Calculations on decohesion between adjacent (111) planes in lead (space group Fm-3m, cubic) (cleaved between atomic layers spaced 2.88 Å apart) with r2SCAN yield a density of broken bonds of 27.8 per nm² and a longitudinal elastic stiffness along the plane's normal of 67 GPa.